crystal & space group & method & hole conductivity effective mass (directional harmonic mean) [m_0] & maximum site-projected spin moment [μ_B] \\
\hline
LiUO₃ & R3̄c, No. 167 & PBEsol+U & 2.049 & 1.091 \\